DFT results

PBE+D3(BJ) predicts that Ga2SeS (P-6m2) (-1% [1-100] uniaxial strain) has a hole mass (harmonic mean over directions) of 0.306 m_e, an energy relative to the unstrained cell of 0.752 meV/atom and a uniaxial stress, positive in tension of -0.932 GPa.